Relaxed structures from a DFT study of Si3Ge (P-4m2) with Sb on 1.56% of the Ge sites (1.9×10²⁰ cm⁻³); ordered alloy, periodic array of neutral dopants, at the undoped r2SCAN lattice

They can include metastable forms, forms that only their symmetry keeps from distorting, and reference structures, such as a clean host or a free molecule. Many lattices were held, and may come from another functional.

A doped cell (63 Ge, 1 Sb and 192 Si atoms), relaxed in r2SCAN on the undoped crystal's lattice:
256
Lattice="0 15.5421 10.9852 15.5421 0 -10.9852 0 15.5421 -10.9852" pbc="T T T"
Si 13.568 13.589 -19.193
Si 13.6 15.542 -17.867
Ge 11.648 11.652 -16.469
Ge 11.65 15.542 -16.471
Si 11.653 9.711 -15.068
Si 7.776 13.597 -15.077
Si 11.657 13.598 -15.07
Si 7.776 17.487 -15.077
Si 11.657 17.487 -15.07
Si 11.653 21.374 -15.068
Si 13.598 5.835 -13.736
Si 9.711 9.712 -13.728
Si 13.597 9.715 -13.731
Si 5.835 13.596 -13.734
Si 9.715 13.599 -13.729
Si 13.598 13.599 -13.728
Si 9.715 17.485 -13.729
Si 13.598 17.485 -13.728
Si 13.597 21.369 -13.731
Si 13.598 7.774 -12.389
Si 9.715 11.656 -12.389
Si 13.599 11.656 -12.388
Si 5.851 15.542 -12.397
Si 9.719 15.542 -12.389
Si 13.6 15.542 -12.388
Si 9.715 19.428 -12.389
Si 13.599 19.428 -12.388
Si 13.598 23.311 -12.389
Ge 11.647 3.895 -10.985
Ge 7.771 7.771 -10.985
Ge 11.656 7.773 -10.986
Ge 3.895 11.647 -10.985
Ge 7.773 11.656 -10.985
Ge 11.656 11.656 -10.985
Ge 3.929 15.542 -10.969
Ge 7.782 15.542 -10.982
Ge 11.659 15.542 -10.985
Ge 7.773 19.429 -10.985
Ge 11.656 19.428 -10.985
Ge 11.656 23.311 -10.986
Si 11.647 1.954 -9.581
Si 7.771 5.83 -9.583
Si 11.654 5.834 -9.578
Si 3.888 9.708 -9.578
Si 7.771 9.713 -9.583
Si 11.656 9.715 -9.582
Si 3.896 13.588 -9.581
Si 7.774 13.598 -9.582
Si 11.656 13.599 -9.583
Si 3.896 17.496 -9.581
Si 7.774 17.486 -9.582
Si 11.656 17.485 -9.583
Si 3.888 21.377 -9.578
Si 7.771 21.372 -9.583
Si 11.656 21.37 -9.582
Si 11.654 25.25 -9.578
Si 7.771 25.255 -9.583
Si 11.647 29.13 -9.581
Si 0 13.46 -9.482
Si 0 17.624 -9.482
Si 9.707 1.944 -8.234
Si 13.568 1.954 -8.208
Si 5.83 5.831 -8.242
Si 9.712 5.83 -8.238
Si 13.596 5.835 -8.237
Si 1.946 9.707 -8.237
Si 5.831 9.712 -8.238
Si 9.712 9.711 -8.242
Si 13.599 9.715 -8.242
Si 1.974 13.589 -8.208
Si 5.835 13.598 -8.234
Si 9.715 13.597 -8.239
Si 13.599 13.598 -8.243
Si 1.974 17.496 -8.208
Si 5.835 17.486 -8.234
Si 9.715 17.487 -8.239
Si 13.599 17.486 -8.243
Si 5.831 21.372 -8.238
Si 9.712 21.373 -8.242
Si 13.599 21.37 -8.242
Si 13.596 25.249 -8.237
Si 9.712 25.254 -8.238
Si 9.712 3.889 -6.895
Si 13.592 3.902 -6.88
Si 5.83 7.77 -6.897
Si 9.712 7.772 -6.897
Si 13.597 7.776 -6.894
Si 1.95 11.64 -6.88
Si 5.83 11.654 -6.895
Si 9.711 11.653 -6.902
Si 13.598 11.657 -6.901
Si 1.943 15.542 -6.881
Si 5.83 15.542 -6.895
Si 9.711 15.542 -6.901
Si 13.596 15.542 -6.904
Si 1.95 19.445 -6.88
Si 5.83 19.431 -6.895
Si 9.711 19.432 -6.902
Si 13.598 19.428 -6.901
Si 5.83 23.314 -6.897
Si 9.712 23.312 -6.897
Si 13.597 23.308 -6.894
Si 9.712 27.196 -6.895
Si 13.592 27.182 -6.88
Ge 7.769 0 -5.492
Ge 3.89 3.894 -5.502
Ge 7.77 3.889 -5.493
Ge 11.648 3.89 -5.483
Ge 0 7.773 -5.494
Ge 3.889 7.773 -5.492
Ge 7.771 7.771 -5.493
Ge 11.654 7.77 -5.492
Ge 11.652 11.648 -5.502
Ge 0 11.655 -5.486
Ge 3.894 11.652 -5.483
Ge 7.773 11.654 -5.493
Ge 0 15.542 -5.479
Ge 3.892 15.542 -5.486
Ge 7.773 15.542 -5.492
Ge 11.655 15.542 -5.5
Ge 0 19.43 -5.486
Ge 3.894 19.432 -5.483
Ge 7.773 19.431 -5.493
Ge 11.652 19.436 -5.502
Ge 3.889 23.312 -5.492
Ge 7.771 23.313 -5.493
Ge 11.654 23.315 -5.492
Ge 7.77 27.196 -5.493
Si 3.902 1.95 -4.105
Si 0 5.83 -4.09
Si 3.889 5.83 -4.09
Si 7.772 5.83 -4.089
Si 0 9.711 -4.084
Si 3.89 9.711 -4.083
Si 7.77 9.712 -4.089
Si 11.654 9.712 -4.09
Si 0 13.596 -4.082
Si 3.886 13.598 -4.085
Si 7.766 13.597 -4.091
Si 11.64 13.592 -4.105
Si 0 17.488 -4.082
Si 3.886 17.487 -4.085
Si 7.766 17.487 -4.091
Si 11.64 17.492 -4.105
Si 0 21.373 -4.084
Si 3.89 21.374 -4.083
Si 7.77 21.372 -4.089
Si 11.654 21.372 -4.09
Si 0 25.254 -4.09
Si 3.889 25.254 -4.09
Si 7.772 25.255 -4.089
Si 3.902 29.134 -4.105
Si 1.954 1.974 -2.777
Si 1.944 5.835 -2.751
Si 13.598 9.707 -2.751
Si 13.589 13.568 -2.777
Si 13.589 17.516 -2.777
Si 1.944 25.249 -2.751
Si 5.835 1.946 -2.749
Si 5.83 5.831 -2.747
Si 9.711 5.83 -2.743
Si 1.945 9.715 -2.746
Si 5.831 9.712 -2.743
Si 9.712 9.712 -2.747
Si 1.944 13.599 -2.743
Si 5.827 13.599 -2.744
Si 9.707 13.596 -2.749
Si 1.944 17.485 -2.743
Si 5.827 17.485 -2.744
Si 9.707 17.488 -2.749
Si 1.945 21.369 -2.746
Si 5.831 21.372 -2.743
Si 9.712 21.373 -2.747
Si 5.83 25.254 -2.747
Si 13.46 15.542 -1.503
Si 1.954 3.896 -1.405
Si 5.834 3.888 -1.407
Si 1.944 7.774 -1.404
Si 5.83 7.771 -1.403
Si 9.713 7.771 -1.403
Si 13.588 11.647 -1.405
Si 1.943 11.656 -1.402
Si 5.828 11.656 -1.404
Si 9.708 11.654 -1.407
Si 1.942 15.542 -1.402
Si 5.823 15.542 -1.403
Si 9.691 15.542 -1.412
Si 1.943 19.428 -1.402
Si 5.828 19.428 -1.404
Si 9.708 19.43 -1.407
Si 13.588 19.438 -1.405
Si 1.944 23.311 -1.404
Si 5.83 23.314 -1.403
Si 9.713 23.313 -1.403
Si 1.954 27.189 -1.405
Si 5.834 27.196 -1.407
Sb 0 0 0
Ge 0 3.929 -0.016
Ge 3.895 3.895 0
Ge 0 7.782 -0.003
Ge 3.886 7.773 -0.001
Ge 7.771 7.771 0
Ge 11.647 11.647 0
Ge 0 11.659 -0.001
Ge 3.886 11.656 0
Ge 7.769 11.656 0.001
Ge 0 15.542 0
Ge 3.883 15.542 0.001
Ge 7.76 15.542 0.003
Ge 11.613 15.542 0.016
Ge 0 19.425 -0.001
Ge 3.886 19.428 0
Ge 7.769 19.429 0.001
Ge 0 23.302 -0.003
Ge 3.886 23.311 -0.001
Ge 0 27.155 -0.016
Si 0 5.851 1.412
Si 0 9.719 1.403
Si 3.886 9.715 1.404
Si 0 13.6 1.402
Si 3.886 13.599 1.402
Si 7.768 13.598 1.404
Si 0 17.484 1.402
Si 3.886 17.485 1.402
Si 7.768 17.486 1.404
Si 0 21.365 1.403
Si 3.886 21.37 1.404
Si 0 25.233 1.412
Si 1.946 5.835 2.749
Si 1.943 9.715 2.744
Si 5.83 9.711 2.743
Si 1.943 13.598 2.743
Si 5.827 13.597 2.746
Si 1.943 17.486 2.743
Si 5.827 17.487 2.746
Si 1.943 21.37 2.744
Si 9.707 13.598 2.751
Si 1.945 7.776 4.091
Si 1.945 11.657 4.085
Si 5.832 11.653 4.083
Si 1.946 15.542 4.082
Si 5.831 15.542 4.084
Si 9.712 15.542 4.09
Si 1.945 19.428 4.085
Si 5.832 19.432 4.083
Si 1.945 23.308 4.091
Ge 0 7.769 5.492
Ge 3.89 11.648 5.483
Ge 0 11.65 5.486
Ge 0 15.542 5.479
Ge 3.888 15.542 5.486
Ge 0 19.434 5.486
Si 0 13.6 6.881
Si 0 17.485 6.881
Si 1.954 13.568 8.208
Si 2.082 15.542 9.482
